## GaCr2VO6 [R3]
r2SCAN+U results
magnetization M: 0.00 Bohr magnetons per atom

## ordered Ba2.5Sr0.5Ag [Immm]
DFT (r2SCAN) results
magnetization M: 0.00 Bohr magnetons per atom

## SrVTeO6 [P312]
DFT (r2SCAN) results
magnetization M: 0.00 Bohr magnetons per atom

## Sc3Ga [P63/mmc]
DFT (r2SCAN) results
magnetization M: 0.46 Bohr magnetons per atom

## Cr2NiRh2 [C2/m]
DFT (r2SCAN) results
magnetization M: 0.00 Bohr magnetons per atom

## YMnF5 [C2/c]
r2SCAN+U results
magnetization M: 0.00 Bohr magnetons per atom

## Fe4Pd15Ag [P4/mmm]
DFT (r2SCAN) results
magnetization M: 0.92 Bohr magnetons per atom

## KSrMnCl6 [C2/c]
r2SCAN+U+rVV10 results
magnetization M: 0.44 Bohr magnetons per atom

## V6Si5 [Ibam]
DFT (r2SCAN) results
magnetization M: 0.12 Bohr magnetons per atom

## YCo3Ga2 [P-62m]
DFT (r2SCAN) results
magnetization M: 0.00 Bohr magnetons per atom

## La12ScMg3 [P4/mmm]
DFT (r2SCAN) results
magnetization M: 0.00 Bohr magnetons per atom

## NbCo4Zn [F-43m]
DFT (r2SCAN) results
magnetization M: 0.90 Bohr magnetons per atom

## Ba2PuO6 [C2/m]
DFT (r2SCAN) results
magnetization M: 0.22 Bohr magnetons per atom

## Bi3CrSe6 [P21/m]
r2SCAN+rVV10 results
magnetization M: 0.00 Bohr magnetons per atom

## CsLaCoO4 [P21/m]
r2SCAN+U results
magnetization M: 0.00 Bohr magnetons per atom

## CeYCl3 [C2/m]
r2SCAN+U results
magnetization M: 0.00 Bohr magnetons per atom